Computed values

At the HSE06 level, Cs3P7 [P4_1, #76] shows a calculated energy band gap of 3.10 eV. At the r2SCAN, with faces that a learned potential relaxed and DFT didn't level, ScAlW3O12 [P2_13, #198] shows a formation energy of a 5 nm nanoparticle from MLIP-relaxed slabs (no DFT relaxation) of -2.583 eV per atom. At the band alignment (HSE06, as a correction to r2SCAN+U) level, the La2NiGeO6(112) surface [P2_1/c, #14] (against: GaAs) shows a conduction-band discontinuity ΔE_C with respect to GaAs (HSE06 hybrid functional) of 1.89 eV, a valence-band discontinuity ΔE_v seen by holes from GaAs (HSE06 hybrid functional) of 1.51 eV and a lower of the electron and hole barriers from GaAs (HSE06, most stable facet) of 1.51 eV. At the HSE06 level, HfTiO4 (hafnium titanate) [P2_12_12, #18] shows a calculated energy band gap of 4.38 eV. When HfTiO4 (orthorhombic, Pbcn) is measured, the optical gap is 3.42 eV (film, annealed, indirect allowed transition, XPS Hf:Ti 0.38:0.62, optical absorption). According to r²SCAN, ErMn2Si2 [I4/mmm, #139] has a heat of formation of -0.64 eV per atom. At the r²SCAN level, Sc2GaAlO6 [P2_1/c, #14] shows a static k value of 20.7. According to r2SCAN+rVV10, Ag (metallic silver) [Immm, #71] has an area-averaged γ of the equilibrium crystal shape (ECS) of 1.03 J m-2, an area fraction of the dominant facet family in the Wulff shape of 50 %, a flatness of the minimum-surface-energy crystal shape of 1.03, an elongation of the Wulff shape of 1.28 and an energy of formation for a particle 5 nanometres in size of 0.219 eV per atom. In experiments on Ag (Fm-3m), the mean surface energy is 1.14 J/m² (crystal-vapour). According to r2SCAN+U, Gd7Cu16TiO32 [P1, #1] (remark: the magnetic order is undecided) has a largest atomic magnetic moment of 6.90 μB, a net magnetization of 1.10 T and an energetic preference for ferromagnetism over the lowest-lying alternative ordering of 0.0 meV per magnetic atom.